Simulation summary

monoclinic Ag3I2ClBr6 (space group C2/m) / HISS+SOC (remark: doubtful: it includes the strain energy of another functional's geometry) / alloy formation enthalpy from the C2/m parent compounds AgIBr2 and AgClBr2: 2.867 meV/atom